| Formula | Case | Theory | Remark | Result |
|---|---|---|---|---|
| reaction CH3* → CH2* + H* on Si-terminated PtSi(011) (axes b < a < c) precovered with 3.8 CH3 per nm² | cell cross-section 1.58 nm^2 | RPBE//rev-vdW-DF2 | - | E$_{TS}$ − E$_{IS}$, with the adsorbed reactant as initial state 2.02 eV; transition-state energy relative to the separately adsorbed products 1.15 eV; difference in gas-referenced transition-state energy between the covered and clean surfaces (covered − clean) 0.11 eV |
| the reaction AlBr2* → AlBr* + Br* on Al-terminated D023-ZrAl3(110) | - | rev-vdW-DF2 | this method missed its lab check | E$_{TS}$ − E$_{IS}$, with the adsorbed reactant as initial state 0.23 eV |